Computed values

At the r2SCAN level, a Ga atom (bonded to 4 O at 1.80 to 1.94 Å) in am-Ga₂O₃ (sample 1, generated by quenching, no defect introduced) (remark: such values missed their lab check; a learned potential made the glass) shows a ⁷¹Ga quadrupole coupling C_Q (eQV_zz/h) of -12.4 MHz and an asymmetry parameter η of the electric field gradient tensor of 0.71. At the transition-state theory on ωB97M-V//r2SCAN+rVV10 level, the reaction H2(g) + Cl* → H* + HCl(g) (exchange with a surface group; the two bonds swap partners) at a surface Sn atom next to Ge on Ge(001) surface with a 2×1 surface unit cell and Cl termination (surface cell area 2.56 nm²) (remark: not checked against measurements) shows a log10 of the reaction rate per free site in s⁻¹ from the gas at 1 Torr and 300 °C of -12.5, a log10 of the reaction rate per free site in s⁻¹ from the gas at 1 Torr and 400 °C of -10.0 and a log10 of the reaction rate per free site in s⁻¹ from the gas at 1 Torr and 500 °C of -8.2. According to LAK on r2SCAN geometries, an O atom (bonded to 1 In, 1 Ga and 1 Zn at 1.82 to 2.06 Å) in am-InGaZnO₄ (sample 1, generated by quenching, no defect introduced) (remark: such values missed their lab check; a learned potential made the glass) has a nuclear quadrupole coupling constant C_Q of ¹⁷O of -4.22 MHz. At the transition-state theory on HSE06-D3(BJ)//r2SCAN+rVV10 level, (benzene)(1,3-cyclohexadiene)ruthenium adsorbed on a full inhibitor layer of acetic acid (bound by AcOH + OH* → C2H3O2* + H2O; 3.4 per nm²) on amorphous SiO₂ surface bearing 4.1 OH groups per nm² (1.45 nm² surface unit cell) (remark: not checked against measurements; one patch of a glass that a learned potential made; the slab has a lower form; with estimated vibrations) shows a k_B T² d ln k_des/dT for molecular desorption at 250 °C of 0.67 eV, a lg(k_des/s⁻¹), molecular desorption, T = 150 °C of 9.8, a lg(k_des/s⁻¹), molecular desorption, T = 250 °C of 11.4 and a lg(k_des/s⁻¹), molecular desorption, T = 350 °C of 12.4. At the rev-vdW-DF2 with spin-orbit coupling level, a 6-layer stack of MoS2 in AbA BcB CaC AbA BcB CaC stacking (sites lettered from the bottom, anions in capitals) (remark: not checked against measurements) shows a V_2 − V_1 (mean electrostatic potential at each layer's atoms, layers numbered from the bottom) of -53.0 mV, a V_3 − V_2 (mean electrostatic potential at each layer's atoms, layers numbered from the bottom) of -63.1 mV, a V_4 − V_3 (mean electrostatic potential at each layer's atoms, layers numbered from the bottom) of -63.3 mV, a V_5 − V_4 (mean electrostatic potential at each layer's atoms, layers numbered from the bottom) of -63.4 mV and a V_6 − V_5 (mean electrostatic potential at each layer's atoms, layers numbered from the bottom) of -71.5 mV. At the harmonic transition-state theory on r2SCAN+rVV10//rev-vdW-DF2 level, the reaction BC* → B* + C* on Al/Co-terminated CoAl(110) (remark: the same calculation in rev-vdW-DF2 missed its lab check on barriers; the saddle has no imaginary mode on a rigid slab; the slab's lower magnetic state isn't used) shows a log₁₀ of the forward rate constant k_f (s⁻¹) at 200 °C of 4.3, a log₁₀ of the forward rate constant k_f (s⁻¹) at 300 °C of 5.8, a log₁₀ of the forward rate constant k_f (s⁻¹) at 400 °C of 6.8 and a log10 of the reverse reaction rate per site in s⁻¹ at unit coverages and 300 °C of -0.5. According to r2SCAN+rVV10//rev-vdW-DF2, the surface reaction IrF₂(ads) + H(ads) → IrF(ads) + HF(ads) on Ir(111) (remark: the same calculation in rev-vdW-DF2 missed its lab check) has an E_a relative to separately adsorbed reactants of 0.38 eV. According to RPBE, diffusion of Ni-site Ge via Ni vacancies in orthorhombic nickel monosilicide in Pnma (path: the lowest for long-range travel along one line) (remark: a rival form or path lies close; not checked against measurements) has a volume of migration, defined as +∂E_m/∂p of 7.7 Å³, a dE_m/dε for in-plane biaxial strain, (001) plane (ε > 0 in tension) of -52 meV/% and a strain sensitivity of the diffusion (migration) barrier, ∂E_m/∂ε, uniaxial stress along [100], tension positive of -26 meV/%. At the r2SCAN+rVV10 level, a surface Mo atom (bonded to 10 Mo, and to Si of the adsorbate; level with the adsorbate-free surface's top heavy atom) beside reacted SiH2Cl2 (split into SiH2 (on Mo) and 2 × Cl (on Mo)) on clean Mo(110) (surface coverage 0.89 nm⁻²) (remark: other products may be lower) shows a smallest bond length d(Mo–Mo) of 2.61 Å, a maximum Mo–Mo bond length of 3.27 Å and a surface–adsorbate Mo–Si bond length of 2.47 Å. According to r2SCAN ΔSCF, the point defect As_Ga in CuAu-I ordered In₀.₅Ga₀.₅As (In and Ga in alternate (001) planes (the real alloy is mostly random), charge 0, atom: Ga with 4 As at 2.44 to 2.48 Å, 4.3 Å from the defect) (remark: such values missed their lab check, which had only other elements; one k-point can split like atoms by about 0.3 eV) has a ΔE_B(Ga 2p) relative to the perfect crystal of -0.10 eV, an initial-state Ga 2p binding-energy shift with respect to the pristine crystal of -0.03 eV and a screening contribution to the Ga 2p binding-energy shift with respect to the pristine crystal of -0.07 eV. According to transition-state theory on HSE06-D3(BJ)//r2SCAN+rVV10, bis(cyclopentadienyl)dimethylhafnium adsorbed on hydroxylated monoclinic ZrO2(-111), with 4.5 bridging OH per nm² (1.33 nm² cell) (remark: not checked against measurements; includes a rearrangement of the surface) has a k_B T² d ln k_des/dT for molecular desorption at 250 °C of 1.27 eV, a lg(k_des/s⁻¹), molecular desorption, T = 150 °C of 2.8, a lg(k_des/s⁻¹), molecular desorption, T = 250 °C of 5.8, a lg(k_des/s⁻¹), molecular desorption, T = 350 °C of 7.7 and a lg(k_des/s⁻¹), molecular desorption, T = 450 °C of 9.1. At the DD-r2SCAN level, the point defect Auᵢ in baddeleyite-type hafnium(IV) oxide (spin magnetic moments of 1 and 0 μB in charge states +2 and +1, respectively) (remark: one charge is never the lowest (negative U); one vibration describes it poorly; the host also self-traps holes; such barriers missed their lab check, and real ones can be far lower) shows a classical hole trapping barrier from configuration-coordinate potential energy curves, defect charge +1 before capture of 0.34 eV and a Marcus barrier height for hole trapping at the defect with charge +1 of 0.08 eV.